First-principles data

Formula	Space group	Case	Functional	Volume [Å3/atom]
Ag2Ge	P-1, triclinic	-	DFT-PBEsol	17.0
BaSr5O6	P-62m	-	DFT (r2SCAN)	17.5
BaCaF2	R-3m, rhombohedral	uniaxial strain ∥ [11-20]: -0.8%	CAM-B3LYP	26.3
CsInMo2O8	P-3m1, trigonal	-	SevenNet-0 (machine-learned potential)	21.5
Mo6RuCo	Pm-3	-	r2SCAN+rVV10	14.8
GeSi5C2	Pmm2, orthorhombic	uniaxial strain ∥ [100]: +3.6%	hybrid DFT (HSE06)	15.1
Hf2SnSe4Te2	P3m1	-	r2SCAN+D3(BJ)	27.6
TaMo3	P4/nmm, tetragonal	-	PET-MAD-S 1.6 (machine-learned potential)	16.3